AM05 gives Ag on the Zn site (site 1 of 3) in ZnSe (zinc selenide) in R3m, No. 160 (1 in 12) a theoretical largest spacing between adjacent energy levels near the Fermi level of 1.041 eV and a theoretical energy of the lowest unoccupied state relative to the highest occupied state of 0.000 eV. In experiments on undoped ZnSe (cubic, F-43m), the band gap is 2.67 eV (300 K). evGW0@r2SCAN predicts that the ordered In0.5Al0.5As(11-20) surface in P3m1, No. 156 (4.1 Å film) has a theoretical bandgap of 3.5 eV. r2SCAN+SOC predicts that Sn on the In site in ordered Mg2PtIn0.5Al0.5 in P-6m2, No. 187 (1 in 4) (remark: doubtful) has a DOS within ~0.4 eV of E_F of 0.252 states/eV per atom. rVV10 predicts that a sheet of PdSnSe4 in C2/m (4 layers) has a CBM depth below vacuum of 5.2 eV. PBEsol predicts that the (100) facet of YSc2ZrSb2 (yttrium scandium zirconium antimonide) in I4mm, No. 107 (6.2 Å film) has a surface energy per unit area of 1.3 J m⁻². HSE06 gives the (110) facet of Hf-Au compound Hf3Au5 in P4/mmm, No. 123 (9.9 Å film) a DOS within ~0.2 eV of E_F of 0.297 states/eV per atom. PBEsol gives a neutral Cr-site vacancy (site 2 of 2) in ordered Cr2In0.5Al0.5C in P-6m2, No. 187 (32-atom cell, from the pure elements) (remark: doubtful) a formation enthalpy of 1.4 eV. r2SCAN predicts that Al on the In site in InGa2Sb3 (indium gallium antimonide) in C2, No. 5 (1 in 6) (remark: doubtful: it includes the strain energy of another functional's geometry) has a substitution energy E_sub of 0.2 eV. MACE-MPA-0 (machine-learned potential) predicts that Pt5NiGe4 (platinum nickel germanide) in Amm2, No. 38 has a minimum optical phonon frequency ω_min at the Γ point (imaginary modes negative) of 36.91 cm⁻¹. r2SCAN+D3(BJ)-ATM predicts that the (001) facet of K2TlCl3 (potassium thallium chloride) in Immm, No. 71 (13.3 Å film) has a surface energy per unit area of 0.4 J m⁻². HSE06 gives the Mg-Ag-Sn compound Mg6Ag5Sn in C2/m, No. 12 a DOS within ~0.4 eV of E_F of 0.241 states/eV per atom. PBEsol+U predicts that BeZn4S5 (beryllium zinc sulfide) in I-4m2, No. 119 has an electron effective mass m* of 0.23 m₀.